Calculated properties

crystal, symmetry, theory, result
SrMg3Au2, P6/mmm, r2SCAN, shortest Mg–Au distance 2.81 angstrom; shortest Sr–Au distance 3.40 angstrom
Sr2Ag3Au2, C2/m, r2SCAN, L* value 84; CIE 1976 a* coordinate -1; CIELAB b* 6; C* (CIELAB color) 7
Mg4Au2Sn, R-3m, r2SCAN, ρ × λ (worst axis) 18.0 ×10⁻¹⁶ Ω m²
YInTeS, R3m, r2SCAN+rVV10, m_e* in the ab plane 1.2 mₑ; electron effective mass along c 0.98 mₑ